Calculated properties

| Crystal | Symmetry | Method | Density [g/cm³] | Energy above competing phases [meV/atom] | Cohesive energy [eV/atom] | States at Fermi level [per eV per atom] |
|---|---|---|---|---|---|---|
| Ga₄Mn | Im3̄m, no. 229 | GGA-PBE | 6.29 | -47 | 3.05 | 0.29 |